DFT results

amorphous indium-zinc oxide (5:1 In:Zn), H atom (neighbours Zn at 1.75 Å (which has 3 O), In at 2.20 Å (4 O); nearest O at 2.38 and 2.74 Å) at interstitial H (charge 0; as H on metal; nearest metals Zn at 1.8 Å, In at 2.2 Å, In at 2.8 Å, In at 3.0 Å and Zn at 3.1 Å) | HSE06 on r2SCAN geometries (remark: a learned potential made the glass; the structure isn't a minimum in HSE06; this form is never the stable one in HSE06) | isotropic ¹H HFCC: 804 MHz | ¹H hyperfine coupling tensor principal component (smallest in magnitude): 802 MHz | intermediate-magnitude principal value of the ¹H hyperfine tensor: 804 MHz | ¹H hyperfine coupling tensor principal component (largest in magnitude): 805 MHz